DFT results

GFN1-xTB (tight binding) predicts that tetragonal Pt8Ta in No. 139 has a lowest optical phonon frequency at Γ (imaginary shown as negative) of 69.46 1/cm.
rVV10 gives Cu2SnBr6 in R-3 (at 2 GPa) a lowest optical phonon frequency at Γ (imaginary shown as negative) of 45.92 1/cm.